Calculated properties

RuF5/HCOOH thermal ALD process for Ru on Ru(0001), doses: 10 Pa for 2 s then 100 Pa for 10 s, with 5 s purges
functional: a mean-field microkinetic model on optB88-vdW//rev-vdW-DF2 (worse than guessing on published processes)
remark: this model missed its lab check; no growth of Ru; that may be false, as this functional puts deposition too far uphill; a gap in growth may be false, as a full layer can jam in the model
net Ru growth per cycle (200 °C): 0.00 atoms/nm²
net Ru growth per cycle (300 °C): 0.00 atoms/nm²
net Ru growth per cycle (400 °C): 0.00 atoms/nm²

thermal ALD of RuSi on Ru/Si-terminated CsCl-type RuSi(110) from Ru(dmbd)(CO)3, then Si3H8, doses: 10 Pa for 2 s then 100 Pa for 10 s, with 5 s purges, dmbd: 2,3-dimethylbutadiene
functional: a mean-field microkinetic model on r2SCAN+rVV10//rev-vdW-DF2 (worse than guessing on published processes)
remark: this model missed its lab check; growth from the precursor alone may be false; the model has no sink for the precursor's carbon, so any that stays limits growth; no growth of RuSi, with solid C favoured; that may be false, as this functional puts deposition too far uphill; not yet steady
net Ru growth per cycle (300 °C): 0.012 atoms/nm²
net Si growth per cycle (300 °C): 0.019 atoms/nm²